| Compound | Symmetry | Case | Functional | Remark | Result |
|---|---|---|---|---|---|
| Si_2Ge≡Ge• dangling bond with added F, near the SiO2/relaxed Si0.5Ge0.5(001) interface | - | 1.4 angstroms inside the Si0.5Ge0.5 from interface 1 | HSE06 | one site in one model | total spin magnetisation in charge state 0 0.00 μ_B; minimum bond length at the F atom (F–Ge bond), charge state 0 1.758 Å; IAO-based partial atomic charge on F at total charge 0 -0.53 e |
| decomposition of *CH3OH to *CH3 and *OH on C2H5-modified Ru(10-15) (C2H5 coverage 5.9 nm⁻²) | - | in-plane cell area 1.35 nm² | optB88-vdW//rev-vdW-DF2 | the same calculation in rev-vdW-DF2 missed its lab check on clean surfaces' barriers; the layer has a lower arrangement that the search missed; the search may have missed a lower arrangement of the layer; the clean surface was searched harder than the layer | ΔE_TS relative to the clean surface (gas-phase reference for both) 0.90 eV |
| gas-phase I/N(CH3)2 exchange between TaI5 and Al(N(CH3)2)3 yielding Ta(N(CH3)2)I4 and Al(N(CH3)2)2I | - | - | PBE0-D3(BJ)//ωB97X-D3(BJ) | not checked against measurements | H(products) − H(reactants) at 298 K -82.5 kJ/mol |
| Si(110)/SiO2/HfO2 stack | - | Si atom (bonded to 4 O at 1.60 to 1.73 Å; 2.3 Å from the defect's centre; 1.1 Å into the amorphous SiO2 from the Si/SiO2 interface at the channel's lower face) at interstitial H (charge +1; 1.5 Å into the amorphous SiO2 from the Si/SiO2 interface at the channel's lower face) in a stack | r2SCAN ΔSCF on HSE06 geometries | atoms' shifts narrowly missed their lab check; one small model of the interface; the frozen core made Si's shifts 12% too large in test molecules | change in the same atom's Si 2p binding energy on introducing the defect 1.07 eV |
| pristine β-Si3N4(10-10) | - | Ga atom (in a molecule with no bond to the surface; bonded to 2 C) of intact adsorbed GaMe3, at a coverage of 0.76/nm² | PBEsol ΔSCF on r2SCAN+rVV10 geometries | not checked against measurements; partly dissociated, with a bond stretched by over 18%; at best metastable, as a reacted form is lower; less sure, as electrons probably drifted into a level that the hole pulls down; a charge-transfer final state, so the main line may lie higher | Ga 2p3/2 core-level shift with respect to Ga bound to 3 C in gaseous Ga(CH3)3 2.15 eV |
| gaseous V(SMe)4 | - | name: tetrakis(methanethiolato)vanadium | ωB97M-V//ωB97X-D3(BJ) | - | V 3d character of the excess-electron orbital in the relaxed anion 65 %; S 3p character of the excess-electron orbital in the relaxed anion 32 %; √⟨r²⟩ of the excess-electron orbital at the anion's equilibrium structure 1.7 Å |
| short-circuited MoSi2(110)/wurtzite Al0.86B0.14N(0001)/MoSi2(110) capacitor | - | 8 cation planes thick, ordered alloy with zigzag chains of the rarer cation, tetragonal MoSi2 strained to fit the film, abrupt single-domain model | LDA on r2SCAN+rVV10 geometries | the same calculation in HSE06 missed its lab check; an electrode reconstructed | electron Schottky barrier height with polarization pointing away from the interface 2.51 eV; electron Schottky barrier height with polarization pointing toward the interface 2.16 eV; hole barrier Φ_h at the interface with negative bound polarization charge 1.99 eV; Schottky barrier for holes Φ_Bp (P toward the contact) 2.34 eV |
| Mg3CdTe4 | P-43m, No. 215 | tungsten substituting for cadmium, atomically ordered alloy | r2SCAN+rVV10 | - | Bader charge on W for defect charge state q = +2 0.99 e; Bader charge on W for defect charge state q = +1 0.88 e; Bader charge on W for defect charge state q = -1 0.42 e |
| the reaction Mo(N(CH3)2)4(NH3)* → Mo(N(CH3)2)4* + NH3* on Mo/N-terminated β-Mo2N(001) | - | - | harmonic transition-state theory on optB88-vdW//rev-vdW-DF2 | the same calculation in rev-vdW-DF2 missed its lab check on barriers; the program warned about an electronic state; the barrier may be far too high, as the path may not begin at the reactant's lowest pose; no saddle, as the path falls straight to the products; further bonds break past the saddle | log10 of the backward rate constant in site⁻¹ s⁻¹ at 300 °C and unit coverages 0.9 |
| WC | P-6m2, No. 187 | self-supporting film (orientation (0001), thickness 0.71 nm), 5 atomic layers, W-terminated on both sides, ordered O adlayer of 6.8 atoms/nm² on the top surface | r²SCAN | - | DOS(E_F) normalised by the number of atoms in the conductor 0.210 states/(eV atom) |
| GaN | - | defect pair of indium substituting for gallium and a missing gallium atom, spin magnetic moments of 2 and 1 μB in charge states -1 and -2, respectively, metastable in charge state -2 | DD-r2SCAN | such values missed their lab check | lattice relaxation energy in charge state -1, starting from the relaxed structure of charge state -2 0.58 eV; Huang–Rhys factor for lattice relaxation after the charge-state change -2 → -1, evaluated in charge state -1 13; effective phonon energy at charge -1, -1/-2 configuration coordinate 37 meV; lattice relaxation energy in charge state -2, starting from the relaxed structure of charge state -1 0.64 eV; Huang–Rhys factor for lattice relaxation after the charge-state change -1 → -2, evaluated in charge state -2 14; effective phonon energy at charge -2, -1/-2 configuration coordinate 40 meV |
| *CH3OH → *CH2OH + *H on PF3*-precovered Ir(111), 2.9 PF3* nm⁻² | - | in-plane cell area 1.03 nm² | rev-vdW-DF2 | this method missed its lab check on clean surfaces' barriers | reaction barrier measured from the adsorbed reactant 0.76 eV; reverse barrier referenced to the products adsorbed separately 0.94 eV; ΔE_TS relative to the clean surface (gas-phase reference for both) -0.02 eV |
| amorphous indium gallium zinc oxide with an atomic ratio of In:Ga:Zn = 5:1:6 | - | Zn atom (bonded to 4 O at 1.92 to 2.11 Å), defect-free quenched configuration #5 | HSE06 on r2SCAN geometries | such values missed their lab check; a learned potential made the glass | ⁶⁷Zn C_Q 30.8 MHz |
| TiSi2 | Fddd | Be migration by the vacancy mechanism, on Si's site, paired with a vacancy of Si, axes a < b < c | r²SCAN | not checked against measurements; activation energies built on it missed their lab check | activation energy for migration in three dimensions 0.73 eV; energy of the highest solute–vacancy exchange transition state above the lowest-energy solute–vacancy pair 0.73 eV |
| initially clean W(110) with 4.7 F atoms added per nm² | - | recoil ejection of W from the surface, θ = 0° kick along the outward normal to W, anchored by 10 W-W and 1 W-F bonds, 1.59 Å below the highest atom, 0.85 nm² cell, 0 K | r²SCAN | this method missed its lab check on differences between elements' cohesive energies; the free atom's calculated spin isn't the real one's | neutral W removal energy at frozen geometry 9.47 eV |
| cleavage of the Zr–O bond by aqueous HF2⁻ in the Zr(OH)3-OZr(OH)3 cluster model of ZrO2 | - | with 1 additional explicit H₂O, etchant 1 mol/L, path beginning with the incoming ligand binding to the metal | r2SCAN-D4/SMD//B3LYP-D4 | this method missed its lab check; includes the metal's uptake of water; the metal may hold too few waters; with so few waters the separated reactants lie too high, so the etchant seems too reactive; forms with a further bridge, which can be much lower, were left out | free-energy change from the separated reactants to the third intermediate at 25 °C (scissile bond intact, incoming non-water group coordinated to the metal) -116.4 kJ/mol; ΔG_PC relative to isolated reactants (T = 25 °C) -73.8 kJ/mol |
| gas-phase reaction InMeCl2 → InMeCl + Cl | - | - | a collision-limit estimate on CCSD(T)//PBE0-D3(BJ) | not checked against measurements | common logarithm of an upper bound on the high-pressure-limit rate constant in s⁻¹ at 200 °C -25.0; common logarithm of an upper bound on the high-pressure-limit rate constant in s⁻¹ at 300 °C -17.7; common logarithm of an upper bound on the high-pressure-limit rate constant in s⁻¹ at 400 °C -12.5 |
| MoN | Pnma | Cl trapped at a vacancy of N, Cl next to 6 Mo and 7 N, including the vacancy's formation, Cl taken from Cl2 gas, removed N referred to the pure element | RPBE on rescaled r2SCAN geometries | not checked against measurements; the defect's cell may have distorted, which slightly raises its energy | heat of solution without zero-point correction 3.82 eV; energy of solution corrected for zero-point vibrations using r2SCAN frequencies 3.87 eV |
| (101) surface of α-cristobalite SiO2 with a single-silanol density of 4.9 nm⁻² | - | adsorbed product of the step O-AlEt2* + O3 → O-AlEt(OOOEt)* (earlier: AlEt3 monomer binds at O-H and loses Et as C2H6), at a coverage of 0.61/nm² | r2SCAN on r2SCAN+rVV10 geometries | the product may have lower forms | ΔVL on adsorption with respect to the adsorbate-free substrate 0.17 eV |
| In-Zn-O in the amorphous phase (In:Zn at. ratio 1:5) | - | O atom (bonded to 1 In and 3 Zn; to 1 In and 2 Zn without the defect; 3.57 Å from the defect) at an O vacancy (charge 0; the missing O was bonded to 2 In and 2 Zn; nearest metals Zn at 1.7 Å, In at 1.9 Å, In at 2.3 Å, Zn at 2.3 Å and Zn at 2.9 Å) | LAK on r2SCAN geometries | such values missed their lab check; a learned potential made the glass; it may ionize in a larger cell | ¹⁷O C_Q 3.14 MHz |
| a-InGaZnO4 | - | reaction Ga-O + H2O → Ga-OH + H-O of one molecule with one Ga-O bond, at one typical 1.84 Å bond of the attacked GaO4 unit, leaving O shared by 2 Ga and 1 Zn, its other bonds at 118° and 122° to this one | PBE0-D3(BJ) on r2SCAN+rVV10 geometries | barely checked against measurements; a learned potential made the glass; other bonds change too; probably about 0.2 eV too low, to judge by coupled cluster on molecules; the search is unsure in glasses with a metal; includes the molecule's move from another atom, where it may react more easily; the attacked bond doesn't fully break | activation energy E_a from the lowest-energy pre-reaction state at the bond 0.23 eV |
| 4H-SiC | P63mc | As on Si's site next to Mg on Si's site, 4H polytype, charge -1, C1 symmetry, local vibrational mode: the 3rd highest of 5, mostly of atoms other than the defect's Mg, in a phonon gap | HSE06 at r2SCAN's lattice | its lab check passed, but had no case like this; the structure may be metastable in r2SCAN | harmonic vibrational frequency 709 cm⁻¹ |
| gaseous TeO2Br2 | - | name: dibromodioxotellurium | binary-encounter-Bethe (BEB) theory on G0W0 levels//ωB97X-D3(BJ) | not checked against measurements | electron-impact total ionization cross section (TICS) at 100 eV 14.2 Å²; electron-impact total ionization cross section (TICS) at 200 eV 11.3 Å²; electron-impact total ionization cross section (TICS) at 500 eV 6.61 Å²; electron-impact total ionization cross section (TICS) at 1000 eV 3.99 Å² |
| gas-phase reaction Hf(CH3O)(MeCp)2(CH3) + SiH(NH2)3 → HfH(MeCp)2(CH3) + Si(NH2)3(OCH3) | - | second reactant: a molecular model of a hydride on nitride; surface modeled: silicon nitride | PW6B95-D3(BJ)//ωB97X-D3(BJ) | not checked against measurements | H(products) − H(reactants) at 298 K 34.1 kJ/mol |